Simulation summary

Q: What does RPBE give for Nb_2 cluster on the clean distorted cubic TaN(100) surface (lowest-energy structure found, unreacted with the surface) (remark: the same calculation in r2SCAN+rVV10 missed its lab check; a soft, vacancy-free slab, unlike the real crystal)?
A: The E/atom above the bulk metal is 1.76 eV and the per-atom atomisation energy of the adsorbed cluster into gas-phase atoms, leaving the clean slab is 4.63 eV.

Task: estimate the r2SCAN result for a Ga atom (bonded to 4 O; 3.79 Å from the defect) at an O vacancy holding one H (charge -1; as H on metal; the missing O was bonded to 1 In and 2 Ga; nearest metals Ga at 1.6 Å, In at 1.7 Å, Ga at 2.2 Å, Ga at 3.3 Å and In at 3.4 Å) in amorphous In-Ga-O with In:Ga = 1:5 (remark: such values missed their lab check; a learned potential made the glass; metals trap two of the electrons, and in HSE06 such forms are almost never as stable as charge +1; includes a lasting rearrangement of the glass).
Answer: ⁷¹Ga NMR quadrupolar coupling parameter C_Q -14.8 MHz and η_Q 0.28

Task: estimate the r2SCAN with HSE06 band edges result for Ce at the Dy position (Ce_Dy) in dysprosium sesquioxide (Dy₂O₃) in Ia-3 (8a site, CN = 6 (O), d_avg = 2.28 Å) (remark: such peaks were too low in GaN; not checked against measurements).
Answer: PL peak position for radiative hole capture by the 0 charge state 2.34 eV

Task: estimate the ωB97M-V with measured sublimation enthalpies result for the reaction MoCp2Cl2(g) + 5/7 (CH3)3CNH2(g) → Mo(s) + 16/7 CpH(g) + 5/7 CH3CN(g) + 2 HCl(g) (remark: this method missed its lab check).
Answer: enthalpy of reaction at 298 K 2.43 eV

Task: estimate the r2SCAN+rVV10//rev-vdW-DF2 result for bond scission in SiFN(CH₃)₂* to give N(CH₃)₂* and SiF* on ZrSi₂(021) with Si termination (axis convention c < a < b) (remark: not checked against measurements).
Answer: surface reaction energy ΔE, each adsorbate in its own cell -0.72 eV

Task: estimate the HSE06+D3(BJ)//r2SCAN+rVV10 result for a 6-atom Ni nanocluster on the clean (10-10) face of wurtzite-type ZnO (prior to any reaction with the substrate) (remark: the same calculation in r2SCAN+rVV10 missed its lab check).
Answer: flat-lying to heaped or upright conversion energy 0.56 eV

Q: What does ωB97M-V//ωB97X-D3(BJ) give for the gas-phase dissociation La(NH2)(OiPr)2⁺ → La(OiPr)2 + NH2⁺ (remark: not checked against measurements)?
A: The 0 K dissociation energy is 7.61 eV.

Q: What does scalar-relativistic ωB97M-V give for an isolated neutral Tc–Re atom pair (unrestricted formalism, lowest electronic state obtained) (remark: unlike r2SCAN's)?
A: The N↑ − N↓ at 0.6 Å separation is 2 and the N↑ − N↓ at 2 Å separation is 0.00.

Q: What does PBEsol on HSE06 geometries give for the complex formed by interstitial Cu and Sc at the Hf position (Cuᵢ–Sc_Hf) in m-hafnium(IV) oxide (charge -1, spin 1/2, about C1 symmetry, nucleus: Hf with 7 O at 2.03 to 2.28 Å, 4.35 Å from the atom with the most spin) (remark: this charge is never the stable one)?
A: The spin density integrated over the atom's Voronoi cell is 0.023 electrons.

Q: What does PBEsol on HSE06 geometries give for the complex formed by Ti at the Si position and P at the Si position (Ti_Si–P_Si) in β-trisilicon tetranitride (charge -2, spin 1/2, about C1 symmetry, nucleus: Si with 4 N at 1.67 to 1.75 Å, 3.1 Å from the atom with the most spin)?
A: The spin density integrated over the atom's Voronoi cell is 0.004 electrons.

Q: What does r2SCAN with HSE06 band edges give for H at the P position (H_P) in Ga₃AlP₄ in P-43m (ordered alloy)?
A: The maximum stable charge state is 2 e and the minimum stable charge state is -2 e.

Q: What does r2SCAN+rVV10 give for the band of the bend of CH bonded to two C and two Ta (mixed with the C-C stretch of CH bonded to two C and Ta; the highest in wavenumber of 9 such; one mode per cell) at the reacting site after the step RuCp2 → Ru(C5H5)* + C5H5* on adsorbate-free Ta(110) (1.2 nm² supercell) (remark: such values missed their lab check in r2SCAN+rVV10; the product may have lower forms)?
A: The ν̃_harm is 1319 cm^-1 and the harmonic frequency of the deuterated isotopologue (D replacing H) is 1173 cm^-1.

Task: estimate the RPBE ΔSCF on r2SCAN+rVV10 geometries result for an O atom (bonded to Mo, and to Si of the surface) of intact adsorbed MoOCl4 on bare CoSi2(111), ending in a Si-Co-Si trilayer (coverage 0.91 per nm²) (remark: its lab check passed, but had no case like this; partly dissociated, with a bond stretched by over 18%; at best metastable, as a reacted form is lower).
Answer: binding energy of the O 1s photoemission line (zero at the Fermi level, calibrated using one measured line) 529.97 eV

Task: estimate the DD-r2SCAN result for interstitial N (Nᵢ) in hafnium zirconate (HfZrO₄) in Pc (N↑ − N↓ equivalent to 0 μB at q = -1 and 1 μB at q = -2) (remark: one charge is never the lowest (negative U)).
Answer: mass-weighted atomic displacement between the relaxed -1 and -2 charge states 3.46 amu^½ Å and ΔR_max between charge states -1 and -2 0.41 Å

Q: What does HSE06 give for Os at the Mg position (Os_Mg) in magnesium monoxide (MgO) (charge +2, spin 1, about D4h symmetry, nucleus: O with 6 Mg at 2.05 to 2.13 Å, 4.68 Å from the atom with the most spin, mean of 16 alike)?
A: The smallest-magnitude principal value of the ¹⁷O hyperfine tensor is -0.01 MHz, the principal component of A(¹⁷O) with the second-largest magnitude is -0.03 MHz, the largest-magnitude principal value of the ¹⁷O hyperfine tensor is -0.58 MHz and the A_iso^core(¹⁷O) is 0.07 MHz.

Q: What does PBEsol ΔSCF on r2SCAN+rVV10 geometries give for a C atom (bonded to 2 H and 2 C) of intact adsorbed EtCOOH on Ir(111) with a quarter monolayer of O adsorbed at fcc hollows in a (2×2) pattern (surface coverage 0.98 nm⁻²) (remark: its lab check passed, but had no case like this; at best metastable, as a reacted form is lower; the hole is probably overscreened in this small cell)?
A: The binding energy of the C 1s photoemission line (zero at the Fermi level, calibrated using one measured line) is 285.36 eV.